Computed values

Task: estimate the DFT-PBEsol result for Cu5AgSn2Sb2 in Pm.
Answer: mean interatomic distance between silver and its 10 nearest neighbouring atoms 2.801 Å and mean interatomic distance between copper and its 10 nearest neighbouring atoms 2.769 Å

Task: estimate the DFT-PBEsol result for Au₅Ag₃Ti₆ in Amm2.
Answer: mean interatomic distance between silver and its 10 nearest neighbouring atoms 2.821 Å

Task: estimate the DFT-PBEsol result for Li6La2Ag7Au in Pm.
Answer: mean interatomic distance between silver and its 10 nearest neighbouring atoms 2.870 Å and mean interatomic distance between gold and its 10 nearest neighbouring atoms 2.906 Å